Q: What does rev-vdW-DF2 give for the reaction HCOOH* → CHOH* + O* on Ru(10-15) precovered with 1.8 (EtCp) per nm² (1.69 nm² cell) (remark: this method missed its lab check on clean surfaces' barriers; an adsorbed state may be short-lived)?
A: The activation barrier from the adsorbed reactant is 0.84 eV.